First-principles data

[DFT-LDA] LaCoSi [No. 129]: magnetic moment per atom = 0.1 μB/atom